Crystal  Symmetry  Case  Theory  Remark  net magnetic moment μ [Bohr magnetons per atom]
Ta₃Nb₂Fe  Cmmm  magnetic moments reversed on every other (010) plane  hybrid DFT (HSE06)  -  0.00
FeGa₂Al₆  P6̄2m  collinear up-up-down state  DFT (LDA)  -  0.01
GdZn₂SiGe  P4/nmm  -  DFT (r2SCAN)  -  1.42
MnGaAl₃  Imma  magnetic moments reversed on every other (110) plane  SOGGA  -  0.00
VWS₂Se₂  P3̄m1  -  HSE06+D3(BJ)  -  0.16
TmMn2Sn2  I4/mmm  on the lattice of TmMn2Ge2  SCAN+rVV10  -  1.21
VNbFe₄  F4̄3m  -  DFT (r2SCAN)  doubtful: two programs disagree under PBEsol  1.63
Fe6CoSi  P4/mmm  +1.5% biaxial strain in the (110) plane  DFT (PBEsol)  -  1.79
CoNi₄Al₅  P3m1  pressure: 4 GPa  MS1  -  0.20
FeCuAl  P4/nmm  AFM ↑↓↑↓  WC  -  0.00
RhNi3  Pmmn  -  DFT (PBEsol)  -  0.74
Fe₂Mn₅Ni₃  C2/m  in the Fe₂Pt₅Ni₃ lattice  DFT (r2SCAN)  -  2.64
Nb₂CoIrNi₈  P4̄m2  -0.8% uniaxial strain parallel to [100]  DFT (r2SCAN)  -  0.34
NpNi₂Ge₂  I4/mmm  -  PBEsol+SOC  -  0.00
MnI2  C2/m  -  MS1  -  0.00
Nb₃MnSi₂Sn₂  P6̄m2  -  hybrid DFT (HSE06)  -  0.33
hexagonal Ni₃In  -  +4.5% equibiaxial strain in (0001), other strain components zero  DFT (r2SCAN)  -  0.22
FeAgO₄  I4̄  (100) biaxial strain, ε = +1.6%  DFT (r2SCAN)  -  0.18
Fe₇Cu  Fm3̄m  -  DFT (PBEsol)  doubtful  0.89
Fe₈GaC₄  I4/m  -  hybrid DFT (HSE06)  -  1.21
Rb4OsO4  C2/m  -  DFT (r2SCAN)  -  0.22
ordered SrMn₂Si₁.₅Ge₀.₅  Amm2  pressure: 2 GPa  DFT (r2SCAN)  doubtful: the run may have ended in a false, metastable or unconverged electronic or spin state  0.96
RuCoNi₂  Imm2  -  DFT (PBEsol)  -  0.78
La₂VNiO₆  R3̄  -  DFT (r2SCAN)  not the ground state  0.30